Intact adsorbed benzotriazole on bare Co(0001) slab (coverage 1.19 per nm²) was studied in r2SCAN on r2SCAN+rVV10 geometries, where its work function Φ of the adsorbate/substrate system equals 3.64 eV.

the breakup of the adsorbed acetylacetonate complex Co(CH3C(O)CC(CH3)O)(acac) into the adsorbates Co(acac) and CH3C(O)CC(CH3)O on cobalt/silicon-terminated CoSi2(110) (acac: acetylacetonate) was studied in rev-vdW-DF2 (remark: this method puts whole depositions too far uphill; the surface itself rearranges), where its reaction energy E_rxn, non-interacting separate adsorbates equals -1.98 eV.

Within HSE06 on r2SCAN geometries, an O atom (bonded to 4 In; 3.16 Å from the defect) at interstitial H (charge +1; as a hydroxyl; nearest metals Zn at 2.4 Å, Zn at 2.6 Å, In at 2.7 Å, In at 2.9 Å and In at 2.9 Å) in amorphous In-Zn oxide (In:Zn = 2:1) (remark: such values missed their lab check; a learned potential made the glass) is found to have an oxygen-17 quadrupolar coupling C_Q of -2.98 MHz.

Cl(ads) on the Sc-terminated (010) face of ScSi (axes c < a < b, 1.7 Cl atoms/nm², most stable site) was studied in rev-vdW-DF2, where its signed vertical distance of Cl above the clean slab's top atoms equals 2.17 Å, its closest chlorine–scandium contact distance equals 2.63 Å and its q_Bader(Cl) equals -0.76 e.

Be substituting for Ga at an undissociated basal screw dislocation in gallium(III) nitride [#186] (Burgers vector 1/3⟨11-20⟩, line along ⟨11-20⟩, core structure: shuffle set, in the middle of a six-membered ring, one defect per 12.7 Å of line) was studied in DFT-r2SCAN (remark: not checked against measurements), where its ε(0/-1) − E_VBM,bulk at the core equals 0.61 eV.

Within r2SCAN with HSE06 band edges, an interstitial Li atom (Li_i) in zinc-blende cadmium(II) sulfide (with the pure elements as reservoirs) (remark: a lower state may be missing; not checked against measurements) is found to have an E_form (EF at midgap) of -1.82 eV and a q minimizing the formation energy E_f(q) at EF = Eg/2 above the VBM of 1 e.

Li impurity in niobium subnitride [#162] (rich limits set by the pure elements or spontaneous vacancies, ignoring other compounds) was studied in PBEsol on r2SCAN geometries (remark: not checked against measurements), where its Nb-rich equilibrium activation enthalpy of interstitial diffusion, with its most stable site as the zero of energy equals 3.69 eV and its N-rich equilibrium activation enthalpy of interstitial diffusion, with its most stable site as the zero of energy equals 5.30 eV.

Vacancy-mediated migration of Si in OsAl [#221] (starting from Si on Os's site and a vacancy of Os, whose lowest pair has Si moved to Al's site) was studied in PBEsol on r2SCAN geometries (remark: the same calculation in r2SCAN missed its lab check; an upper bound), where its activation energy for diffusion with a frozen-in vacancy concentration equals 1.66 eV.

The reaction O-GeCl3* + Sb(SiMe3)3 → O-GeCl2(Sb(SiMe3)2)* + SiMe3Cl (ligand swap with a co-reactant; following O-H* + GeCl4 → O-GeCl3* + HCl; the grafted Ge is bonded to one O of the surface) on SiO2(101) surface (α-cristobalite) bearing 4.9 OH/nm² as single silanols (1.63 nm² cell) was studied in r2SCAN+rVV10 (remark: not checked against measurements), where its activation barrier from the adsorbed state equals 0.54 eV, its transition-state energy relative to the separated reactants equals -0.35 eV, its reverse activation energy from the adsorbed products equals 1.63 eV and its overall energy barrier including desorption (largest rise from any state to a later one) equals 0.63 eV.

Pd substituting for Si (PdSi) in trinickel silicide [#221] was studied in DFT-r2SCAN, where its Pd Bader charge equals -0.34 e, its local magnetic moment on Pd equals 0.23 Bohr magnetons, its trace of the relaxation volume tensor equals 6.1 Å³ and its nearest Pd–Ni separation equals 2.52 Å.

SiBrN(CH3)2* dissociation to SiN(CH3)2* + Br* over Si-terminated HfSi(210) (lattice constants b < c < a) was studied in harmonic transition-state theory on RPBE//rev-vdW-DF2, where its log10(kf/s⁻¹) at 200 °C equals 12.1, its log10(kf/s⁻¹) at 300 °C equals 12.2, its log10(kf/s⁻¹) at 400 °C equals 12.3 and its log10 of the backward rate constant in site⁻¹ s⁻¹ at 300 °C and unit coverages equals 8.8.

Within rev-vdW-DF2, adsorbed SiH2I on NiSi(111) (mixed Ni/Si termination, Cl precoverage 6.9 nm⁻²) (1.16 nm² cell) is found to have a net charge of the adsorbed species by Bader analysis of 0.12 e, an adsorption-induced work function change of -0.14 eV and a highest harmonic vibrational frequency of the adsorbate of 2177 cm⁻¹.